Calculated properties

| Formula | System | Theory | Remark | pre-reactive complex energy relative to the separated reactants (free molecule and empty glass) [eV] |
|---|---|---|---|---|
| amorphous SiBCN with 8 at.% H (Si28B24N54C8H10 model) | reaction Si-C + HBr → Si-Br + H-C of one molecule with one Si-C bond, single site chosen for a low-energy transition state: bond length 1.93 Å, Si under attack with 3 N and 1 C neighbors, departing C with 2 B and 2 Si neighbors and angles to the bond of 95°, 112° and 129° | rev-vdW-DF2 on r2SCAN+rVV10 geometries | not checked against measurements; the glass is a bond-switching model; this glass's gap and easiest reactions may be those of defects | -0.55 |